First-principles data

With r2SCAN, we obtain for AlGa2BP4 in Amm2 (uniaxial strain ε = -3% along [010]) an E_strained − E_unstrained of 9.531 meV atom⁻¹ and a uniaxial stress (tension positive) of -5.695 GPa. With WC, we obtain for LiNa2As in P6_3/mmc (remark: doubtful: it includes the strain energy of another functional's geometry) an enthalpy of formation of -0.51 eV per atom. Calculations on InGa3As2N2 in Pm with rev-vdW-DF2 yield an electronic density of states near the Fermi level (within about 0.4 eV) of 0.104 states/eV per atom. With r2SCAN, we obtain for PdAuIn2 in P4/mmm (on the lattice of PdNiIn2) a resistivity–mean free path product in the basal plane of 10.31 10⁻¹⁶ Ω m² and a bulk resistivity × MFP, c direction of 10.85 10⁻¹⁶ Ω m². Calculations on SiSSe in C2/m with vdW-DF3-opt1 (remark: doubtful: it relaxed to a cell whose proportions differ from the given one's by over 8%) yield an atomic volume of 25.6 A^3/atom. With HSE06, we obtain for Cd4SSe3 in Cm an enthalpy of formation of -0.77 eV per atom. Calculations on YNiAgZn in R3m with r2SCAN yield an enthalpy of formation of -0.26 eV per atom. Calculations on VNbN2 in Pmm2 (superlattice period 2 + 2) with HSEsol yield an electronic density of states near the Fermi level (within about 0.4 eV) of 0.108 states/eV per atom. Calculations on CdHg4Te5 in R3m with Stillinger-Weber (force field) yield a Hill shear modulus of 15.44 GPa, an isotropic Young's modulus in the Voigt–Reuss–Hill (VRH) scheme of 41.30 GPa, an elastic constant C11 of 65.01 GPa, an elastic constant C12 of 32.18 GPa, an elastic constant C13 of 29.90 GPa and an elastic constant C33 of 67.16 GPa. In experiments on Hg0.8Cd0.2Te (alloy, F-43m), the Young's modulus is 48.1 GPa (single crystal, (111) face, Bridgman-grown). With HSE06, we obtain for Mg4PdIn in I422 a theoretical energy band gap of 0.00 eV. Calculations on InCuNi in Imma (at the lattice parameters of NiAuIn) with LDA yield an electronic density of states near the Fermi level (within about 0.2 eV) of 0.429 states/eV per atom and a largest local spin magnetic moment μ_spin of 0.000 μ_B. Calculations on PdTa in P4/nmm with r²SCAN+rVV10 yield a theoretical energy band gap of 0.00 eV.